Calculated properties

* LiCrGeO₄ (Pmc2₁, #26), ion: Li, by: vacancy: the learned potential PET-OMat (on structures that it relaxed and DFT didn't) migration barrier for Li by vacancies, by a learned potential 0.06 eV
* Cs₂Li₃GaO₄ (Ibam, #72), ion: Li, by: vacancy: the learned potential PET-MAD (on structures that it relaxed and DFT didn't) migration barrier for Li by vacancies, by a learned potential 0.35 eV, migration barrier for Li by vacancies in all three directions, by a learned potential 2.89 eV